DFT results

formula & symmetry & case & theory & remark & surface energy γ [J/m^2] \\
\hline
Sn2Ba3 & P43212 & (100) surface, thickness t = 6.5 Å & DFT (PBEsol) & - & 0.56 \\
Ag2Mn2AsS6 & C2/m & (110) surface, thickness t = 5.1 Å & r2SCAN meta-GGA & not the ground state; doubtful: it includes the strain energy of another functional's geometry & 0.39 \\